First-principles data

Calculations on gaseous VCp (name: (cyclopentadienyl)vanadium) with ωB97X-D3(BJ) yield a r(V-C) (center to ligand) of 2.289 Å.